First-principles data

Q: What does ωB97X-D3(BJ) give for Zr(CH3)2F2 + Al(CH3)3 → Zr(CH3)3F + Al(CH3)2F (gas-phase ligand exchange)?
A: The Zr-C bond length in the first product (bond formed by the reaction) is 2.21 Å, the Mayer bond order of the new Zr-C bond in the first product is 1.00, the q_Zr (Hirshfeld, product 1) is 0.82 e, the length of the newly formed Al–F bond in the second product is 1.67 Å, the Mayer bond index for the Al-F bond formed in the second product is 1.06 and the Hirshfeld charge at the Al center of the second product is 0.65 e.